Simulation summary

We ran HSE06@PBE on the (11-20) face of mercury zinc sulfide HgZnS2 in P3m1 (3.9 Å film) and found that its calculated direct band gap is 3.240 eV.
We ran DFT (LDA) on a β-Ga2O3(100) slab (17.9 Å film) (remark: doubtful: it includes the strain energy of another functional's geometry) and found that its γ_surf is 0.81 J/m2.
When a sheet of AlIn3Se4 in P1 (4 layers) is calculated with r2SCAN+D4 (remark: doubtful), the electron affinity χ is 3.90 eV.
We ran DFT-PBEsol on the (010) face of platinum nickel silicide PtNiSi2 in Pmc21 (11.7 Å film) and found that its work function is 4.61 eV.
When a neutral vacant Al site (site 1 of 2) in defect chalcopyrite CdAl2Se4 (35-atom cell, from the pure elements) is calculated with PET-OMat-S (machine-learned potential), the E_f is 4.07 eV.
When a Ga-for-Ge substitution (site 2 of 2) in HfZrGe2O8 in I-4 (25% Ga) is calculated with DFT (r2SCAN), the total magnetization of the cell is 1 μ_B and the largest local magnetic moment (spin contribution) is 0.116 μ_B.
When the (11-20) face of silver aluminum sulfide AgAlS2 in P3m1 (5.2 Å film) is calculated with DFT-PBE, the calculated direct band gap is 1.136 eV. Measurements on bulk AgAlS2 (chalcopyrite, I-42d) find a band gap of 3.13 eV.
We ran WC on Hf4CN3 in Pm-3m (remark: doubtful: it includes the strain energy of another functional's geometry) and found that its mixing energy relative to HfN and HfC in the Fm-3m structure is -46.18 meV per atom.
When an InGaPAs(100) slab in Pmn21 (4.1 Å film) is calculated with DFT (LDA) (remark: doubtful: it includes the strain energy of another functional's geometry), the γ_surf is 0.63 J/m2.
We ran PET-MAD-S 1.6 (machine-learned potential) on PtCuAl3 in P3m1 and found that its bulk modulus B0 is 125 GPa.
We ran EAM (force field) on the Cu-Al compound Cu2Al3 in I4/mmm and found that its V/N is 13.1 Å³ per atom.
When the (100) surface of Al2BN3 in Cmc21 (8.9 Å film) is calculated with r2SCAN+D4, the γ_surf is 3.12 J/m2.
When HfSeTe in P3m1 is calculated with LDA (VWN), the average DOS within approximately ±0.2 eV of the Fermi level is 0.244 states/eV per atom and the avg. Fermi velocity vF is 4.244 10⁵ m/s.
When a neutral vacant Ba site (site 2 of 2) in barium hafnium titanium oxide Ba3Hf2TiO9 in P-3m1 (30-atom cell) is calculated with BLYP (remark: doubtful: the moment doesn't fit the electron count, so bands are partly filled on this k-mesh), the total magnetization of the cell is 1.878 μ_B and the largest local magnetic moment (spin contribution) is 0.196 μ_B.
When a neutral Se antisite on the Te site in Sc2SeTe2 in P-6m2 (35-atom cell) is calculated with DFT (LDA) (remark: doubtful), the average DOS within approximately ±0.4 eV of the Fermi level is 0.128 states/eV per atom.
When the (001) face of barium silicide BaSi in Cmcm (10.2 Å film) is calculated with PBE+D3(BJ) (remark: doubtful: it includes the strain energy of another functional's geometry), the γ_surf is 0.73 J/m2.
We ran SevenNet-l3i5 (machine-learned potential) on the Pt-Ni compound Pt2Ni in P-3m1 and found that its V/N is 14.2 Å³ per atom.
We ran DFT-PBEsol on the scandium aluminum nitride Sc3Al2N5 in C2/m and found that its lattice parameter a is 10.14 Å, its cell length b is 3.065 Å, its c-axis lattice parameter is 7.482 Å, its mass density is 4.248 g/cc, its mean distance to the closest neighbouring atom is 2.102 Å and its conventional unit cell angle β is 119.6 deg.
When an Al-for-Ge substitution in Si2GeO6 in C2 (1 in 4) is calculated with DFT (r2SCAN), the substitution energy is -1.11 eV.
We ran hybrid DFT (HSE06) on a Si-for-Sc substitution in scandium aluminum nitride ScAl2N3 in P63mc (1 in 6) and found that its calculated largest energy gap near the Fermi level is 4.200 eV, its calculated ε(lowest unoccupied) − ε(highest occupied) is 0.000 eV, its total magnetization of the cell is 1 μ_B and its largest local magnetic moment (spin contribution) is 0.126 μ_B.
When the (110) surface of β-Zn2V2O7 in C2/m (5.0 Å film) is calculated with DFT (r2SCAN), the VBM depth below vacuum is 8.01 eV.
We ran DFT (r2SCAN) on an Y-for-La substitution in rubidium lanthanum sulfide RbLaS2 in R-3m (1 in 7) and found that its substitution energy is 0.17 eV.
When a neutral vacant Al site in wurtzite AlN in P63mc (36-atom cell) is calculated with DFT-PBE, the mean outward displacement of first-shell atoms from the defect site is 0.201 Å and the max. displacement of host atoms is 0.222 Å.
We ran DFT-PBE on neutral O in an interstitial position in Ca-Rh compound CaRh2 in Fd-3m (24-atom cell, Ca-rich) and found that its E_f is -1.26 eV.
When the Fe-Co-Ni compound Fe2CoNi in Pmmm is calculated with DFT (LDA), the magnetic moment is 1.69 μB/atom.
When the (100) face of Ag-Pd-Sn compound Ag2PdSn in Pmmn (9.4 Å film) is calculated with DFT (r2SCAN), the mean distance to the closest neighbouring atom is 2.783 Å, the geometric slab thickness excluding atomic radii is 7.388 Å and the shortest interatomic distance is 2.663 Å.
We ran DFT-PBE on L12 YIn3 (remark: doubtful) and found that its avg. Fermi velocity vF is 6.621 10⁵ m/s.
We ran PBE+D3(BJ) on the (010) surface of GeSiO4 in Cmmm (15.3 Å film) (remark: doubtful: it includes the strain energy of another functional's geometry) and found that its γ_surf is 1.37 J/m2.
When Si7C in P-43m is calculated with revPBE, the formation energy from the elements is 0.18 eV/atom.
We ran RPBE on the (100) surface of Al3Sb2P in I-4m2 (10.6 Å film) (remark: doubtful: it includes the strain energy of another functional's geometry) and found that its γ_surf is 0.49 J/m2.
We ran rSCAN on the (110) face of Sc-Nb-Ga compound ScNbGa2 in P4/mmm (10.2 Å film) (remark: doubtful: it includes the strain energy of another functional's geometry) and found that its γ_surf is 1.23 J/m2.
When a Pb3SSe2(11-20) slab in P-3m1 (4.3 Å film) is calculated with DFT (r2SCAN), the VBM depth below vacuum is 5.03 eV.